Computed values

[PBEsol] Ca2Mg3La in No. 123, (1 1 0) slab, 11.0 Å thin film: surface formation energy = 0.71 J m⁻²
[MACE-MPA-0 (machine-learned potential)] InGa2Al2N5 in No. 44, neutral In-on-Ga antisite, 30-atom simulation cell, with respect to the elemental phases: defect formation energy = 1.40 eV
[HSE06] In7GaP5As3 in No. 156, neutral vacant P site (site 2 of 5), 48-atom simulation cell, with respect to the elemental phases (remark: doubtful: it includes the strain energy of another functional's geometry): defect formation energy = 3.06 eV
[SOGGA] Ru2Co2CuAl5 in No. 123, neutral Ru-on-Al antisite (next to 6 Al, 4 Cu and 4 Ru), 40-atom simulation cell, with respect to the elemental phases (remark: doubtful: it includes the strain energy of another functional's geometry): defect formation energy = 1.99 eV
[PET-OMAD-S (machine-learned potential)] WMo8Pt3 in No. 10, neutral vacant Mo site (site 1 of 5), 24-atom simulation cell, with respect to the elemental phases: defect formation energy = 2.52 eV
[AM05] Nb2MoAl9 in No. 12, neutral Mo-on-Al antisite (site 3 of 5), 36-atom simulation cell, with respect to the elemental phases (remark: doubtful: it includes the strain energy of another functional's geometry): defect formation energy = 1.82 eV
[HSE06+D3(BJ)] TiP2O6F2 in No. 147, Si dopant on a P site, site fraction 1/6 (remark: doubtful): theoretical widest DOS gap near the Fermi level EF = 3.977 eV, net μ_spin per cell = 0.500 μ_B, largest on-site spin moment = 0.056 μ_B
[PBEsol+SOC] MoMnIrSi in No. 216, (1 1 0) slab, 4.2 Å thin film (remark: doubtful: it includes the strain energy of another functional's geometry): surface formation energy = 2.50 J m⁻²
[PBEsol] MnNiGe in No. 62, (0 0 1) slab, 3.5 Å thin film: mean NN distance = 2.401 Å, extent of the slab's atomic coordinates along the surface normal = 2.396 Å, smallest interatomic separation = 2.321 Å
[PBEsol] RbLi2YCl6 in No. 148, neutral vacant Cl site, simulation box of 40 atoms: theoretical widest DOS gap near the Fermi level EF = 4.186 eV, theoretical gap between the highest occupied and lowest unoccupied levels = 0.787 eV
[BEEF-vdW] Ba4ZrTa3O12 in No. 166 (remark: doubtful: it includes the strain energy of another functional's geometry): formation enthalpy = -2.98 eV per atom
[r²SCAN+rVV10] MnB2TiO6 in No. 148, Al dopant on a B site, 7.14% Al doping: theoretical widest DOS gap near the Fermi level EF = 1.783 eV, theoretical gap between the highest occupied and lowest unoccupied levels = 1.783 eV
[MS-PBEl] Mn2AlSi in No. 123, (1 1 0) slab, 8.1 Å thin film: WF = 4.62 eV
[HISS] Mg6Pt5Ag, (001)-cut slab, ~14 Å slab cut parallel to {101} of the tetragonal parent structure, with Zn occupying the outermost Mg sites: electronic density of states near the Fermi level (within about 0.2 eV) = 0.232 states/eV per atom
[PBEsol+D3(BJ)] CdGePAs in No. 9, (0 1 0) slab, 12.4 Å thin film: E_vac − E_CBM = 4.37 eV
[r2SCAN] TaTi2O6 in No. 136: net magnetic moment μ = 0.11 μB per atom
[PBEsol] MgCN2 in No. 166, (11-20) slab, 9.8 Å thin film: ionization potential = 5.46 eV
[LDA+U] Ruddlesden-Popper K3Ni2F7 (remark: not the ground state): largest on-site spin moment = 1.802 μ_B
[PBEsol] CaIrSn, (100)-cut slab, ca. 11 Å thick, in the ordered crystal's own setting, outermost Ca sites occupied by Sr: electronic density of states near the Fermi level (within about 0.2 eV) = 0.579 states/eV per atom
[RS-DDH] PbTiO3 in No. 15: theoretical widest DOS gap near the Fermi level EF = 4.400 eV, theoretical gap between the highest occupied and lowest unoccupied levels = 4.400 eV
[OFR2] CoPt4Ni3Si4 in Pm, neutral Pt vacancy (12-fold site), 24-atom cell, from the pure elements (remark: doubtful: it includes the strain energy of another functional's geometry): defect formation energy = 1.24 eV
[HSE06] AlSb in P42/mnm, (001) surface, 10.9 Å film: surface formation energy = 0.53 J m⁻²
[r2SCAN] WCr4Ga in F-43m: unit-cell parameter a = 6.715 Å
[PBEsol] La2Ag3CuAl4 in No. 115, neutral La-on-Al antisite (site 1 of 3), 40-atom simulation cell, with respect to the elemental phases: defect formation energy = 1.13 eV
[HSE06] VMo3Ge5Si3 in Pm, Sb substituting for Ge (site 1 of 5), 1 in 10: substitution energy = 0.24 eV
[PBEsol] RhIn2 in No. 189, (10-10) slab, 19.2 Å thin film: WF = 4.36 eV
[PBEsol] CdInPSe, (11-20) film, about 8 Å thick (on the ordered crystal's own axes), with Sb for the outermost P: mean NN distance = 2.572 Å, separation of the outermost nuclei along the surface normal = 7.513 Å, nearest-neighbor distance between a substituted site and the rest of the film = 2.732 Å
[vdW-DF-cx] BaSrCdPBi in Cmc21, (100) surface, 9.2 Å film (remark: doubtful: it includes the strain energy of another functional's geometry): surface formation energy = 0.83 J m⁻²
[OFR2] Zr2Mo3Si4 in No. 14: electronic density of states near the Fermi level (within about 0.4 eV) = 0.582 states/eV per atom
[optB86b-vdW] plattnerite (PbO2), (1 1 0) slab, 14.1 Å thin film (remark: doubtful: it includes the strain energy of another functional's geometry): surface formation energy = 0.91 J m⁻²
[HSE06] Ga3AlBAs5 in Imm2, (100) surface, 5.8 Å film (remark: doubtful: the k-mesh, or the interpolation on it, may be too coarse): theoretical electronic band gap = 0.00 eV
[r2SCAN] SrCa8Mg4 in No. 139: unit-cell parameter a = 11.96 Å, unit cell dimension c = 6.813 Å